At the r²SCAN + one-dimensional multiphonon theory with HSE06 coupling level, a defect pair of Lu on the Hf site and Lu on the Hf site (Lu_Hf–Lu_Hf) in monoclinic HfO2 (P2_1/c) (net spin 1 μB at charge -1 and 0 μB at charge -2, in a metastable form at charge -1) (remark: one charge is never the lowest (negative U); the pair isn't bound at some charges; the host also self-traps holes; from an extrapolated curve; near or past the s-wave limit, so it only shows fast capture; such values missed their lab check badly, and real capture can be far faster) shows a direct multiphonon hole capture cross-section at 300 K, charge state -2 of 4.9e-13 cm². According to DD-r²SCAN + one-dimensional multiphonon theory with HSE06 coupling, a defect pair of a H interstitial defect and Ti on the Al site (H_i–Ti_Al) in AlN (net spin 1 μB at charge +1 and 0 μB at charge 0, in a metastable form at charge 0) (remark: one charge is never the lowest (negative U); a lower electronic state was found; such values missed their lab check badly, and real capture can be far faster) has a σ_n (direct multiphonon, 300 K, q = +1) of 1.9e-14 cm². At the r²SCAN + one-dimensional multiphonon theory with HSE06 coupling level, a C interstitial defect (C_i) in baddeleyite (ZrO2) (net spin 1 μB at charge -3 and 0 μB at charge -4, in a metastable form at charge -4) (remark: one charge is never the lowest (negative U); the same atoms are lower as another defect; the repulsion is overstated; such values missed their lab check badly, and real capture can be far faster) shows a σ_n (direct multiphonon, 300 K, q = -3) of 1.3e-20 cm². According to HSE06 + one-dimensional multiphonon theory, a defect pair of a missing C atom and Ge on the Si site (V_C–Ge_Si) in 4H-SiC (on the hexagonal site of Si and the quasi-cubic site of C, net spin 1 μB at charge +1 and 0 μB at charge 0) (remark: such values missed their lab check badly, and real capture can be far faster) has a direct multiphonon hole capture cross-section at 300 K, charge state 0 of 1.7e-18 cm², a direct multiphonon hole capture cross-section at 150 K, charge state 0 of 7.1e-19 cm², a direct multiphonon hole capture cross-section at 450 K, charge state 0 of 4.8e-18 cm², a direct multiphonon rate coefficient for hole capture at T = 300 K into the defect with initial charge q = 0 of 1.6e-11 cm³/s and an apparent activation energy E_σ for hole capture at charge 0, from the cross-section near 300 K of 0.05 eV. At the r²SCAN + one-dimensional multiphonon theory with HSE06 coupling level, N on O's site next to Zn on Ga's site in InGaZnO4 (P2/m) (with its cations ordered, on the O site with 2 Ga + 2 Zn neighbours at a mean 1.99 Å, net spin 2 μB at charge 0 and 1 μB at charge -1, in a metastable form at charge -1) (remark: one charge is never the lowest (negative U); the pair isn't bound at some charges; other routes probably dominate; depends on where the coupling is taken; such values missed their lab check badly, and real capture can be far faster) shows a σ_n (direct multiphonon, 300 K, q = 0) of 2.6e-19 cm². At the DD-r²SCAN + one-dimensional multiphonon theory with HSE06 coupling level, a defect pair of a missing Ga atom and Cd on the Ga site (V_Ga–Cd_Ga) in GaN (net spin 2 μB at charge +2 and 1 μB at charge +1) (remark: the same atoms are lower as another defect; from an extrapolated curve; such values missed their lab check badly, and real capture can be far faster) shows a direct multiphonon hole capture cross-section at 300 K, charge state +1 of 3.2e-18 cm². At the HISS + one-dimensional multiphonon theory with HSE06 coupling level, Au on Si's site next to interstitial Li in diamond cubic Si (Fd-3m) (net spin 3 μB at charge +1 and 2 μB at charge 0) (remark: the spin is unsure; from an extrapolated curve; such values missed their lab check badly, and real capture can be far faster) shows a direct multiphonon hole capture cross-section at 300 K, charge state 0 of 2.3e-16 cm². At the HISS + one-dimensional multiphonon theory with HSE06 coupling level, Cl on the O site (Cl_O) in cubic Y2O3 (net spin 0 μB at charge +1 and 1 μB at charge 0) (remark: from an extrapolated curve; near or past the s-wave limit, so it only shows fast capture; such values missed their lab check badly, and real capture can be far faster) shows a σ_n (direct multiphonon, 300 K, q = +1) of 1.9e-13 cm².